[DFT (r2SCAN)] Al4GeSiAs4 [R3m, #160], temperature: 500: lattice contribution to the c-axis thermal conductivity at 500 K from Boltzmann transport theory at the r2SCAN level = 31.77 W/(m K)
[DFT (r2SCAN)] PtMgO3 [R3c, #161], temperature: 500, grain: 100: lattice contribution to the c-axis thermal conductivity at 500 K from Boltzmann transport theory at the r2SCAN level = 23.10 W/(m K)